DFT (LDA) gives MgGaAlSe₂TeS (P1) an E_mix (ref. MgGaAlSe₂Te₂ and MgGaAlSe₂S₂, both C2) of 7.831 meV per atom.